First-principles data

Formula  Space group  Case  Functional  Largest screened d-shell local moment in the paramagnetic phase [μ_B]  Maximum short-time (τ = 0) d-shell moment [μ_B]
GaMnGe  P4/nmm, tetragonal  biaxially strained by +3.6% in the (001) plane, cell otherwise fixed  PBEsol+DMFT  2.111  2.718